Computed values

- rhombohedral InKO2 (space group R-3m, No. 166): r²SCAN mass density 5.33 g/cm3, energy above the lowest-energy combination of other phases -117 meV per atom, atomisation energy per atom 4.05 eV atom⁻¹
- cubic Ga3Ni3Si4 (space group Im-3m, No. 229): r²SCAN mass density 6.12 g/cm3, energy above the lowest-energy combination of other phases 84 meV per atom, atomisation energy per atom 4.37 eV atom⁻¹, DOS at the Fermi level 0.16 per eV per atom